The (010) facet of Y6BiSe5 (C2/m) (12.3 Å slab) was studied in DFT (r2SCAN), where its mean nearest-neighbour distance equals 2.844 Å, its extent of the slab's atomic coordinates along the surface normal equals 10.51 Å and its shortest interatomic distance d_min equals 2.761 Å.
The (010) facet of ordered Sb2Se1.5Te1.5 (Immm) (12.1 Å slab) was studied in DFT-PBEsol, where its mean nearest-neighbour distance equals 2.838 Å, its extent of the slab's atomic coordinates along the surface normal equals 9.897 Å and its shortest interatomic distance d_min equals 2.731 Å.
The (010) surface of PbCdSnTe3 (Imm2) (6.3 Å film) was studied in DFT (r2SCAN), where its mean nearest-neighbour distance equals 2.924 Å, its extent of the slab's atomic coordinates along the surface normal equals 4.037 Å and its shortest interatomic distance d_min equals 2.878 Å.
A two-dimensional (2D) nanosheet of Ag2RhBr6 (P-31m) (1 ML) was studied in r²SCAN+D3(BJ), where its mean nearest-neighbour distance equals 2.557 Å, its vertical distance between the top and bottom atoms equals 2.934 Å and its a equals 6.764 Å.
Within DFT-PBEsol, a (001) film of PdIn (about 10 Å thick, with Sn for the outermost In) is found to have a mean nearest-neighbour distance of 2.693 Å, a vertical distance between the top and bottom atoms of 8.714 Å and a first-neighbor distance from a substitutional site to the film's host atoms of 2.728 Å.
Within DFT (r2SCAN), the (001) facet of RuPd2NiGe2 (P4_2/nmc) (19.1 Å slab) is found to have a mean nearest-neighbour distance of 2.451 Å, an extent of the slab's atomic coordinates along the surface normal of 16.90 Å and a shortest interatomic distance d_min of 2.411 Å.
Within DFT (r2SCAN), the (010) facet of ordered Cs0.5K0.5PtO2 (Amm2) (10.2 Å slab) is found to have a mean nearest-neighbour distance of 2.168 Å, an extent of the slab's atomic coordinates along the surface normal of 8.022 Å and a shortest interatomic distance d_min of 1.954 Å.
The (001) facet of LiAs (P2_1/c) (9.4 Å slab) was studied in DFT-PBEsol, where its mean nearest-neighbour distance equals 2.556 Å, its extent of the slab's atomic coordinates along the surface normal equals 7.913 Å and its shortest interatomic distance d_min equals 2.471 Å.
A (110) film of CaLaZnIn (about 8 Å thick, with Eu for the outermost Ca) was studied in DFT-PBEsol, where its mean nearest-neighbour distance equals 3.175 Å, its vertical distance between the top and bottom atoms equals 5.505 Å and its first-neighbor distance from a substitutional site to the film's host atoms equals 3.314 Å.
The (100) facet of CaAuBi2 (I4/mmm) (7.0 Å slab) was studied in DFT-PBEsol, where its mean nearest-neighbour distance equals 3.072 Å, its extent of the slab's atomic coordinates along the surface normal equals 5.115 Å and its shortest interatomic distance d_min equals 2.907 Å.
A two-dimensional (2D) nanosheet of Ti2SbTe2 (R-3m) (3L) was studied in r²SCAN+D3(BJ), where its mean nearest-neighbour distance equals 2.764 Å, its vertical distance between the top and bottom atoms equals 26.28 Å and its average spacing between neighboring layers equals 9.825 Å.
The (010) surface of Ir2MnTe6 (C2/m) (7.9 Å film) was studied in DFT (r2SCAN), where its mean nearest-neighbour distance equals 2.574 Å, its extent of the slab's atomic coordinates along the surface normal equals 6.621 Å and its shortest interatomic distance d_min equals 2.490 Å.
Within DFT (r2SCAN), the (110) surface of Sc4AgZn5 (P4/mmm) (4.6 Å film) is found to have a mean nearest-neighbour distance of 2.719 Å, an extent of the slab's atomic coordinates along the surface normal of 2.912 Å and a shortest interatomic distance d_min of 2.582 Å.
The (100) facet of Fe2TlSe2 (I4/mmm) (5.4 Å slab) was studied in DFT-PBEsol, where its mean nearest-neighbour distance equals 2.526 Å, its extent of the slab's atomic coordinates along the surface normal equals 4.026 Å and its shortest interatomic distance d_min equals 2.305 Å.
Within hybrid DFT (HSE06), the (010) surface of Sr2ZnNBi (P21/m) (8.4 Å film) is found to have a mean nearest-neighbour distance of 2.253 Å, an extent of the slab's atomic coordinates along the surface normal of 6.719 Å and a shortest interatomic distance d_min of 1.819 Å.
The (10-10) facet of Mg6PtAg2 (P-3m1) (4.1 Å slab) was studied in DFT (r2SCAN), where its mean nearest-neighbour distance equals 2.690 Å, its extent of the slab's atomic coordinates along the surface normal equals 2.838 Å and its shortest interatomic distance d_min equals 2.662 Å.